Computed values

formula & space group & method & E$_{form}$ [eV per atom] \\
\hline
Au2TeS & Cm & r²SCAN+D4 & -0.1 \\